Computed values

- InBiSr2O6 (P21/c, No. 14): DFT-r2SCAN hole effective mass mh* at 9° from [100] 2.5 mₑ, mh* along b 2.7 mₑ, mh* (9° from c*) 3.2 mₑ
- Ru4Mg17Y2 (I-42m, No. 121): DFT-r2SCAN calculated band-gap energy 0.00 eV
- FeVHf (Imma, No. 74): r2SCAN + spin-orbit coupling MAE per unit volume 3.32 MJ/m³, E_MAE 0.47 meV per magnetic atom, spin magnetization μ₀M 0.13 T
- MgEuBaSb2 (Cmc21, No. 36): r2SCAN+rVV10 saturation magnetization 0.48 T, spin polarization P at the Fermi energy 90 %
- RhNiLaAs2 (P4/nmm, No. 129): DFT-r2SCAN B0 133 GPa
- VSnCuS4 (Imma, No. 74): DFT-r2SCAN NN Cu–S separation 2.30 Å, NN V–S separation 2.46 Å, NN Sn–S separation 2.56 Å
- Pt4Sc7La3 (C2/m, No. 12): DFT-r2SCAN reflectance at 450 nm 48 %, reflectance at 550 nm 55 %, reflectance at 633 nm 57 %, reflectance at 650 nm 58 %
- Pt2Ni3Fe3 (Pmmm, No. 47): DFT-r2SCAN B0 209 GPa
- Ni3La2Si2 (P21/c, No. 14): DFT-r2SCAN absorption cross section per unit volume of a small sphere in water from 400 to 700 nm 18 μm²/μm³, absorption cross section per unit volume of a small sphere in water from 700 to 1350 nm 5.5 μm²/μm³
- CoFeGd2Si2 (P-4m2, No. 115): DFT-r2SCAN electric field gradient Vzz at Gd -3.03 ×10²¹ V/m², EFG asymmetry parameter η at the Gd site 0.71, modulus of the gadolinium nuclear quadrupole coupling e²Qq/h 92.9 MHz, max. NQR freq. (Gd) 50.2 MHz, electric field gradient Vzz at Fe -0.17 ×10²¹ V/m², EFG asymmetry parameter η at the Fe site 0.00
- Fe2NaO3 (P21/m, No. 11): r2SCAN+U VBM offset between the two spin channels 0.98 eV, spin splitting between the conduction band edges 1.76 eV
- AuAg3Ca3 (R-3, No. 148): DFT-r2SCAN calculated Eg^SOC 0.00 eV
- C26H36Cd2N2Se6 (P-1, No. 2): DFT-HSE06 calculated minimum direct energy gap 3.45 eV, calculated Eg^SOC 3.39 eV
- TiMnMg30O32 (P4/mmm, No. 123): DFT-HSE06 max. abs. magnetic moment per Mn atom (within atomic spheres) 4.21 μB, max. abs. magnetic moment per Ti atom (within atomic spheres) 1.33 μB
- AlIr2Ca2 (Immm, No. 71): DFT-r2SCAN N(EF) with SOC 0.42 per eV per atom, cohesive energy with SOC 4.77 eV/atom
- MnFeCoGe (F-43m): DFT-r2SCAN Mn 3d partial density of states at the Fermi level per eV per Mn atom 0.36, Fe 3d partial density of states at the Fermi level per eV per Fe atom 0.94, Co 3d partial density of states at the Fermi level per eV per Co atom 0.41, Ge 4s partial density of states at the Fermi level per eV per Ge atom 0.008, Ge 4p partial density of states at the Fermi level per eV per Ge atom 0.12